{"compound": "orthorhombic RuCoNiSi6", "space_group": "Imm2", "method": "PET-OMat-S (machine-learned potential)", "cell volume per atom [Å3/atom]": 13.8}
{"compound": "ZrTiSnS6", "system": "two-dimensional crystal", "method": "PBEsol", "electron effective mass [m0]": 0.61}
{"compound": "monoclinic Ag2GaAlO4", "space_group": "C2/m", "method": "RPBE", "remark": "doubtful: the gap is so narrow that the bands may be inverted", "electron effective mass [m0]": 0.21}
{"compound": "rutile NbO2", "space_group": "P42/mnm", "system": "at 6 GPa", "method": "PBEsol", "N(E) within ~0.2 eV of E_F [states/eV per atom]": 0.480}